Calculated properties

When the reaction Hf(SCH3)3* + F* → Hf vacancy + HfF(SCH3)3(g) at a top Hf atom (originally bonded to 6 F; already out on the surface, 6.3 Å from its lattice site) on m-HfO2(-111) fluorinated to 18.3 F per nm² (surface: rebuilt, cell area: 1.31 nm²) is calculated with RPBE//r²SCAN+rVV10 (remark: not checked against measurements; includes a rearrangement of the surface; the surface has many rebuilt forms, and lower ones may exist; the surface is metastable, as it has a lower form), the E_des of the etch product is 0.37 eV. When the reaction AlI* + 2 F* → Al vacancy + AlF2I(g) at a top Al atom (originally bonded to 6 F) on 6-fold site of α-AlF3(01-12) (A = 1.92 nm² per surface cell) is calculated with rev-vdW-DF2//r²SCAN+rVV10 (remark: not checked against measurements), the E_des of the etch product is 4.65 eV.